Computed values

Task: estimate the HSE06 on r2SCAN geometries result for an O atom (bonded to 1 Ga and 2 Zn at 1.86 to 2.00 Å) in low-density amorphous structure of InGaZnO4 at 5.53 grams per cubic centimetre (no defects, quench #5) (remark: such values missed their lab check; a learned potential made the glass).
Answer: oxygen-17 quadrupolar coupling C_Q 3.43 MHz